{"formula": "ThSnF6", "sg": "P3", "case": "compare: mixture", "xc": "LDA", "LDA-calculated energy gap [eV]": 4.23}